Ti₃Ag₂B₄(0001) surface in P3̄m1 was studied in DFT (r2SCAN), where its adsorption energy of intact H₂O (r²SCAN) equals -0.28 eV.